Simulation summary

monoclinic HfO2 [P21/c], La on Hf's site next to Sc on Hf's site, charge -1, spin 1/2, about C1 symmetry, nucleus: Hf with 7 O at 2.01 to 2.32 Å, 2.07 Å from the atom with the most spin
functional: HSE06
remark: this charge is never the stable one; the isotropic part lacks core polarization
hafnium-177 hyperfine interaction tensor eigenvalue closest to zero: -22.5 MHz
intermediate-magnitude principal value of the ¹⁷⁷Hf hyperfine tensor: -23.6 MHz
¹⁷⁷Hf HFC principal value Aii (greatest in magnitude): -25.5 MHz